DFT results

EAM (force field) gives NiCu3Ag2 in P-3m1 a lowest optical phonon at the zone centre (negative if imaginary) of 42.53 cm⁻¹.
DFT (r2SCAN) gives iron monoboride in P-6m2, #187 (+2.25% biaxial strain in the (11-20) plane) a lowest optical phonon at the zone centre (negative if imaginary) of 531.2 cm⁻¹.
rVV10 predicts that HHgCl3 in P-1, #2 (at 3 GPa) has a lowest optical phonon at the zone centre (negative if imaginary) of 23.21 cm⁻¹.
WC predicts that ordered Mg0.8Zn0.2O in Immm, #71 has a lowest optical phonon at the zone centre (negative if imaginary) of 133.2 cm⁻¹.
DFT (r2SCAN) predicts that NaCeSe2 in R-3m has a lowest optical phonon at the zone centre (negative if imaginary) of 108.5 cm⁻¹.
hybrid DFT (HSE06) predicts that CaMg2Pt3 in P4/mmm, #123 (on the lattice of CaMg2Au3) has a lowest optical phonon at the zone centre (negative if imaginary) of 49.83 cm⁻¹.
PET-OMat-S (machine-learned potential) predicts that InGa4PAs4 in R3m, #160 has a lowest optical phonon at the zone centre (negative if imaginary) of 37.74 cm⁻¹.
HSE06+D3(BJ) gives AsP in P-3m1, #164 (at 2 GPa) a lowest optical phonon at the zone centre (negative if imaginary) of 68.57 cm⁻¹.